According to PBEsol, Sr2Sn2ZnCdSb4 (Cm) has a volume per atom of 29.1 Å^3/atom.
According to rMS-RPBEl, the Ti2WAl(110) surface (P4/mmm) (d_slab = 6.8 Å) has a workfunction of 4.47 eV.
According to WC, a (001)-oriented surface of vanadium(III) oxyfluoride (VOF) (P41212) (d_slab = 9.1 Å) (remark: doubtful: it includes the strain energy of another functional's geometry) has a specific surface energy of 1.29 J/m2.
At the r2SCAN+SOC level, a neutral indium-on-zirconium antisite defect (13-fold site) in MgZr3Pt2PdIn2 (Cm) (27 atoms/cell) shows a density of electronic states g(E) within roughly 0.4 eV on either side of the Fermi level of 0.464 states/eV per atom.